Simulation summary

| Crystal | Space group | Case | Method | Remark | Maximum zone-center phonon frequency (no LO-TO splitting) [cm⁻¹] |
|---|---|---|---|---|---|
| TlSbTeO6 | P312 | - | r2SCAN meta-GGA | without LO-TO splitting | 676 |
| MgBeZn2Te4 | R3m, No. 160 | - | HISS | without LO-TO splitting | 484 |
| LaPtAs | I4_1md, No. 109 | - | SevenNet-0 (machine-learned potential) | without LO-TO splitting | 180 |
| BaMgOS | P63mc | - | r2SCAN+D3(BJ)-ATM | without LO-TO splitting | 654 |
| Fe3CoNi2 | P4/mmm, No. 123 | - | MACE-MPA-0 (machine-learned potential) | without LO-TO splitting | 239 |
| Cs2Y2S3Te | P3m1 | - | GGA-PBEsol | without LO-TO splitting | 280 |
| L10 FePt | P4/mmm, No. 123 | - | DFT-LDA | without LO-TO splitting | 241 |
| Cd2ZnSe3 | Imm2, No. 44 | - | r2SCAN meta-GGA | without LO-TO splitting | 209 |
| Zr4TiGa | P4/mmm | - | MACE-MPA-0 (machine-learned potential) | doubtful: it relaxed to a cell whose proportions differ from the given one's by over 8%; without LO-TO splitting | 175 |
| Sr2Ni2Ru2Si3Ge | C2, No. 5 | +0.75% isotropic strain within the (001) plane | GGA-PBEsol | without LO-TO splitting | 407 |
| YLiS2 | P2/m, No. 10 | - | GGA-PBEsol | without LO-TO splitting | 396 |
| Al3AsSb2 | P3m1, No. 156 | - | PET-MAD-S 1.6 (machine-learned potential) | without LO-TO splitting | 356 |